First-principles data

compound & symmetry & system & method & remark & formation enthalpy [eV] \\
\hline
tetragonal Zr$_{2}$CN & P4/nmm, tetragonal & C$_{N}^{0}$, 32-atom cell, from the pure elements & LDA & doubtful: it includes the strain energy of another functional's geometry & 2.50 \\
trigonal W$_{2}$S$_{3}$Se & P3m1, trigonal & Se$_{W}^{0}$ (next to 6 S), 24-atom cell, from the pure elements & PBE & doubtful: it includes the strain energy of another functional's geometry & 6.33 \\
orthorhombic HfWO$_{5}$ & Pmma, orthorhombic & O$_{i}^{0}$, 28-atom cell, from the pure elements & r2SCAN & doubtful: it includes the strain energy of another functional's geometry & 0.90 \\
hexagonal La$_{2}$Al$_{2}$I & P6$_{3}$/mmc, hexagonal & V$_{La}^{0}$, 40-atom cell, from the pure elements & PET-MAD-S 1.6 (machine-learned potential) & - & 2.33 \\